First-principles data

1. NiAs-type RhBi: r2SCAN meta-GGA net moment 0.00 μB/atom
2. tetragonal Ga2GeTe (I-42d): r2SCAN+rVV10 share of the equilibrium shape on {001} 0.0 %
3. orthorhombic Sc2Mg5In(001) surface (Amm2): r2SCAN meta-GGA surface energy 0.88 J/m2
4. tetragonal Pr2ScSi2(310) surface (P4/mbm): r2SCAN meta-GGA work function 3.31 eV